Simulation summary

potassium zinc telluride K2Zn5Te6 in P-4m2; r²SCAN+rVV10; magnetic moment 0.00 μB/atom
Ti5Rh8Ga3 intermetallic in Cm; DFT (r2SCAN) (remark: the magnetic order is undecided); magnetic moment 0.00 μB/atom
CsRh4ZnAs3 in P4/mmm; r²SCAN+rVV10; magnetic moment 0.00 μB/atom
Sr3Ru8Sb8 in P4/mmm; DFT (r2SCAN); magnetic moment 0.00 μB/atom